Calculated properties

PET-MAD-S 1.6 (machine-learned potential) predicts that orthorhombic TaNbAsP(100) surface (space group Imm2) (11.8 Å thick film) has a surface energy of 2.50 J/m².
DFT (PBE) gives orthorhombic TaWMo(010) surface (space group Fmm2) (11.5 Å thick film) a surface energy of 2.84 J/m².
DFT (r2SCAN) gives cubic NaH(110) surface (space group Fm-3m) (11.9 Å thick film) a surface energy of 0.53 J/m².
WC predicts that the (110) surface of InN (space group F-43m) (3.6 Å film) (remark: doubtful: it includes the strain energy of another functional's geometry) has a surface energy of 1.14 J/m².
RPBE gives tetragonal Sc3InAlN5(110) surface (space group I4mm) (8.8 Å thick film) (remark: doubtful: it includes the strain energy of another functional's geometry) a surface energy of 0.66 J/m².
PW91 predicts that the (110) surface of LaIr2As2 (space group P4/nmm) (8.7 Å film) (remark: doubtful: it includes the strain energy of another functional's geometry) has a surface energy of 0.90 J/m².
MEAM (force field) predicts that the (110) surface of CuPt (space group P4/mmm) (3.9 Å film) has a surface energy of 1.98 J/m².
DFT (PBEsol) gives the (010) surface of HfTiO4 (space group P21/m) (7.7 Å film) a surface energy of 0.56 J/m².
r2SCAN+D3(BJ)-ATM gives monoclinic Cu2GeS3(010) surface (17.0 Å thick film) a surface energy of 0.63 J/m².
DFT (PBEsol) gives the (110) surface of Heusler VMn2Al (space group Fm-3m) (4.1 Å film) (remark: doubtful) a surface energy of 2.63 J/m².
DFT (PBEsol) predicts that tetragonal MnAu4(110) surface (space group I4/m) (9.1 Å thick film) has a surface energy of 1.43 J/m².
Experiment gives In (I4/mmm) a mean surface energy of 0.674 J/m² (high temperature, near melting point). DFT (PBEsol) predicts that face-centered tetragonal In(100) surface (3.8 Å thick film) has a surface energy of 0.60 J/m².